crystal & case & theory & remark & shortest S(adsorbate)-Mo(surface) bond length [Å] \\
\hline
thiophene adsorbed on bare β-Mo2N(001) & coverage 0.69 per nm², intact & vdW-DF2 & the surface is metastable, as it has a lower form & 2.61 \\